First-principles data

crystal  space group  system  theory  result
Zn5MgSe4Te2  #157  Sb-for-Se substitution (SbSe) (site 1 of 2), site fraction 1/12  MGGAC  computed largest spacing between adjacent energy levels near the Fermi level 2.531 eV; computed HOMO-LUMO energy gap ΔE_HL 0.000 eV
Cu3VSe2Te2  Cmm2  neutral Cu-on-Te antisite, 32-atom cell, from the pure elements  DFT (PBEsol)  formation enthalpy 3.45 eV